Within PET-MAD-S 1.6 (machine-learned potential), Rb2NbCl6 (space group Fm-3m) (on the lattice of Rb2NbBr6) is found to have a bulk modulus of 4 GPa. Within RS-DDH, CrLiRbO₄ (space group P31c, no. 159) is found to have a calculated band gap of 6.18 eV. Within PET-MAD-S 1.6+D3(BJ) (machine-learned potential), BeO (space group P42/mnm) (+3% biaxial strain in the (100) plane, other dimensions held) is found to have an energy relative to the unstrained cell of 19.37 meV/atom and a mean in-plane stress, positive in tension of 13.96 GPa. PdCo₂GeSi₂ (space group P4/mmm, no. 123) was studied in r2SCAN meta-GGA, where its density of states within about 0.2 eV of the Fermi level equals 0.352 states/eV per atom, its spin polarisation near the Fermi level equals -10.57 % and its largest spin moment on one atom equals 0.778 μB. Within PET-MAD-S 1.6 (machine-learned potential), SrMgAg5 (space group I-4m2) (-0.5% biaxial strain in the (001) plane) is found to have a volume of 20.6 Å³/atom. Bi₂NiSc (space group P4/nmm, no. 129) was studied in HSE06 hybrid DFT, where its density of states within about 0.2 eV of the Fermi level equals 0.387 states/eV per atom. ScBiO4 (space group Cmmm) was studied in GW (G₀W₀@HSE06), where its calculated smallest direct gap equals 2.415 eV and its median energy of the optical transitions equals 8.850 eV. Within HSE06 hybrid DFT, ZnRbP (space group P6̄m2, no. 187) is found to have a calculated band gap of 1.36 eV.